{"compound": "Sr3As4", "space_group": "Fdd2", "system": "(010) slab, terminated by SrAs over SrAs2", "method": "r2SCAN+rVV10", "surface relaxation Δz of the outer As atoms (relative to the slab center, outward positive) [Å]": 0.00, "surface relaxation Δz of the outer Sr atoms (relative to the slab center, outward positive) [Å]": -0.10}
{"compound": "Gd3Y13O24", "space_group": "C2", "system": "(110) slab, terminated by YO3 over 2 Y, from the bulk band edges", "method": "HSE06", "electron affinity χ [eV]": 0.21}